Calculated properties

Formula	Case	Functional	Remark	Result
a-SiC:H (42 at.% H, Si40C44H60)	reaction Si-H + H2 → Si-H + H2 of one molecule with one Si-H bond, at one 1.47 Å bond picked for a low transition state, with the attacked Si bonded to 1 H and 3 C, and the leaving H to 1 Si, with the molecule beside it, before it reacts	r2SCAN+rVV10	the glass is a bond-switching model	internuclear distance r between the attacked silicon and the leaving hydrogen 1.47 Å; separation between the Si under attack and the incoming molecule's attacking H 3.87 Å; internuclear distance r between the attacking and transferred H atoms of the molecule 0.75 Å; separation between the leaving and transferred hydrogen atoms 3.10 Å
amorphous SiCN:H with a hydrogen content of 21 at.% (simulation cell Si46N32C26H28)	reaction Si-H + NH3 → Si-NH2 + H2 of one molecule with one Si-H bond, at one 1.49 Å bond picked for a low product, with the attacked Si bonded to 1 H, 2 N and 1 C, and the leaving H to 1 Si, with the molecule beside it, before it reacts	r2SCAN+rVV10	the glass is a bond-switching model	internuclear distance r between the attacked silicon and the leaving hydrogen 1.48 Å; d(Si–N) between the attacked atom and the N from the molecule 4.05 Å; d(N_molecule–H_transferred) 1.02 Å; separation between the leaving and transferred hydrogen atoms 2.37 Å
amorphous hydrogenated silicon-rich nitride (SiN:H) with 13 atomic percent hydrogen (simulation cell Si52N56H16)	reaction Si-H + H2O → Si-OH + H2 of one molecule with one Si-H bond, at one 1.48 Å bond picked as typical, with the attacked Si bonded to 1 H, 2 N and 1 Si, and the leaving H to 1 Si, with the molecule beside it, before it reacts	r2SCAN+rVV10	the glass is a bond-switching model	internuclear distance r between the attacked silicon and the leaving hydrogen 1.48 Å; d(Si–O) between the attacked atom and the O from the molecule 3.39 Å; d(O_molecule–H_transferred) 0.97 Å; separation between the leaving and transferred hydrogen atoms 2.26 Å
amorphous SiN:H network in which H makes up 20% of the atoms (Si44N62H26 cell)	reaction Si-H + HF → Si-F + H2 of one molecule with one Si-H bond, at one 1.49 Å bond picked for a low product, with the attacked Si bonded to 1 H and 3 N, and the leaving H to 1 Si, with the molecule beside it, before it reacts	r2SCAN+rVV10	the glass is a bond-switching model	internuclear distance r between the attacked silicon and the leaving hydrogen 1.48 Å; d(Si–F) between the attacked atom and the F from the molecule 3.12 Å; d(F_molecule–H_transferred) 0.99 Å; separation between the leaving and transferred hydrogen atoms 2.46 Å
amorphous SiCN:H with a hydrogen content of 39 at.% (simulation cell Si36N22C28H54)	reaction Si-H + H2S → Si-SH + H2 of one molecule with one Si-H bond, at one 1.49 Å bond picked as typical, with the attacked Si bonded to H at 1.49, N at 1.74, N at 1.75 and C at 1.88 Å, and the leaving H to 1 Si, with the molecule beside it, before it reacts	r2SCAN+rVV10	the glass is a bond-switching model	internuclear distance r between the attacked silicon and the leaving hydrogen 1.48 Å; d(Si–S) between the attacked atom and the S from the molecule 3.67 Å; d(S_molecule–H_transferred) 1.34 Å; separation between the leaving and transferred hydrogen atoms 2.16 Å